First-principles data

transition-state theory on optB88-vdW//r2SCAN+rVV10 (no better than guessing on published processes) predicts that the initial uptake of Mo(CO)6 with no inhibitor on MoO$_3$ (amorphous, OH: 4.1 nm⁻², Mo native oxide model) vs SiO$_2$ (amorphous, OH: 4.1 nm⁻²) (precursor supplied at 10 Pa) (remark: r2SCAN+rVV10 missed its lab check on sticking probabilities; first steps on ideal surfaces, not a film's selectivity; one patch of a glass that a learned potential made; the slab has a lower form; this approach missed its lab check on selectivity; uptake on oxidised Mo is rough) has a log10 of the uptake rate on oxidised Mo over that on SiO$_2$ at 150 °C of -3.8, a log10 of the uptake rate on oxidised Mo over that on SiO$_2$ at 250 °C of -3.0 and a log10 of the uptake rate on oxidised Mo over that on SiO$_2$ at 350 °C of -2.5.